Calculated properties

Within r2SCAN, AlZnY2 in No. 225 is found to have an electrical resistivity at 300 K of 30.0 uOhm cm.

Within PBEsol, In2AuSbTe2 in No. 119 is found to have a single-crystal elastic constant C44 of 22.40 GPa, a Voigt-Reuss-Hill Poisson ratio ν_VRH of 0.345, a speed of sound (longitudinal, polycrystalline) of 3.215 km/s, a transverse elastic wave velocity in the polycrystal of 1.562 km/s and a Debye temperature Θ_D from the average sound velocity of 162.4 K.

AlTa6Ge in No. 200 was studied in MACE-MPA-0 (machine-learned potential), where its speed of sound (longitudinal, polycrystalline) equals 4.516 km/s, its transverse elastic wave velocity in the polycrystal equals 2.411 km/s and its Debye temperature Θ_D from the average sound velocity equals 312.0 K.

Within r2SCAN, ZnLaPO in No. 166 (-3% strain applied along the [11-20] axis) is found to have a lowest optical-branch frequency at the BZ center (negative for an imaginary mode) of 73.32 cm⁻¹.

Sr2GaO4 in I4/mmm was studied in HSE06, where its heat of formation equals -2.14 eV/atom.

Zn5SSe2Te2 in No. 160 was studied in HSE06, where its theoretical E_g^dir equals 1.471 eV.

Within SevenNet-0 (machine-learned potential), Cu3MnAu8 in No. 12 is found to have a Debye temperature Θ_D from the average sound velocity of 144.9 K.

hexagonal lithium phosphide in No. 194 was studied in HSE06@PBE, where its theoretical E_g^dir equals 2.911 eV.

Within HSE06, NbCsRb2O4 in No. 121 is found to have an electron effective mass of 0.53 m_e.

SrO2 (strontium peroxide) in No. 63 (+2.25% strain applied along the [001] axis) was studied in evGW@r2SCAN, where its theoretical E_g^dir equals 6.868 eV.

VHf3C2Si2 in No. 156 was studied in PBEsol (remark: without LO-TO splitting), where its ω_max(Γ) equals 615 cm⁻¹.

Within PBEsol, CuLuBaSe3 in No. 63 (remark: without LO-TO splitting) is found to have an ω_max(Γ) of 191 cm⁻¹.

AlIr2ZrY in No. 119 (-2.4% strain applied along the [001] axis) was studied in PBEsol, where its lowest optical-branch frequency at the BZ center (negative for an imaginary mode) equals 86.56 cm⁻¹.

Within r2SCAN, YK2O6I in No. 225 (biaxially strained by +3% in the (001) plane) is found to have a volume of 14.6 Å³ per atom.

Ta2BiInO8 in No. 2 was studied in N12 (remark: doubtful: it includes the strain energy of another functional's geometry), where its heat of formation equals -2.27 eV/atom.

In3Al3P2Sb4 in P3m1 was studied in LAK (remark: doubtful: it includes the strain energy of another functional's geometry), where its heat of formation equals -0.29 eV/atom.

PtK2F4Cl2 in No. 139 was studied in TPSS (remark: doubtful: it includes the strain energy of another functional's geometry), where its heat of formation equals -1.80 eV/atom.

Within RPA@r2SCAN, Li2CsF3 in No. 139 is found to have a heat of formation of -3.00 eV/atom.

Within PBEsol, CuLaMg2 in No. 216 is found to have a density of states within about 0.2 eV of the Fermi energy of 0.450 states/eV per atom, a ⟨v_F⟩ of 3.574 10⁵ m/s, a modulus of rigidity (Hill average) of 22.53 GPa, a Hill-averaged Young's modulus of 58.87 GPa, a single-crystal elastic constant C11 of 76.38 GPa and a single-crystal elastic constant C12 of 37.98 GPa.

Al2Ga2Cd3ZnCa2 in No. 5 (+2.25% shear deformation between [001] and [010]) was studied in r2SCAN+D4, where its theoretical VBM–CBM gap equals 0.00 eV.

Within PBEsol, AlGaZn2Li in No. 22 is found to have a density of states within about 0.4 eV of the Fermi energy of 0.366 states/eV per atom and a highest Γ-point phonon frequency of the simulation cell of 314.4 cm⁻¹.

Within PBEsol, B3N2P in No. 119 (+1.5% strain applied along the [100] axis) is found to have a theoretical VBM–CBM gap of 1.16 eV.

Within r2SCAN, CdAg2SiTe4 in No. 121 is found to have a volume of 31.5 Å³ per atom.

Within PBEsol+DMFT, RuLaAsO in No. 129 is found to have a largest paramagnetic-state d-shell local moment at long times of 0.089 Bohr magnetons, a largest unscreened (instantaneous) d-shell local moment of 1.477 Bohr magnetons and a quasiparticle mass renormalization of 1.141.